First-principles data

WMoSe3S (space group P-6m2), (10-16) surface
functional: r²SCAN
remark: may be polar
surface energy: 1.0 J/m2

AgAsO$_{3}$ (space group Pnn2)
functional: HSE
theoretical least direct gap: 1.44 eV

ordered Sn$_{0.25}$Ge$_{0.25}$Si$_{0.5}$ (space group I-42d)
functional: HSE
theoretical least direct gap: 1.19 eV
theoretical band gap with spin-orbit coupling: 0.96 eV

Hf$_{6}$ScLu$_{7}$N$_{14}$ (space group R-3)
functional: r²SCAN
formation energy: -2.0 eV/atom